Computed values

* pristine Co(0001), surface Co atom (bonded to 9 Co, and to 2 C of the adsorbate; 0.1 Å above the adsorbate-free surface's top heavy atom) beside intact adsorbed CoCp2, areal coverage of 1.19 per square nanometer: PBEsol ΔSCF on r2SCAN+rVV10 geometries (remark: its lab check passed, but had no case like this; partly dissociated, with a bond stretched by over 18%; its calibration, in a metal, may not carry over; at best metastable, as a reacted form is lower; about the mean of a spin-split line) core-level Co 2p3/2 binding energy (from the Fermi level, calibrated to one measured line) 778.15 eV